Ta5NbN6 (P-62m, No. 189) | PBEsol | average volume per atom 11 Å³ per atom